crystal  space group  functional  remark  energy of mixing from Rb2NiO2 and K2NiO2 in the I4/mmm structure [meV/atom]
K3RbNi2O4  Amm2  PBE+U  doubtful: it includes the strain energy of another functional's geometry  5.942
KRbNiO2  Cmcm  PBE+U  doubtful: it includes the strain energy of another functional's geometry  6.403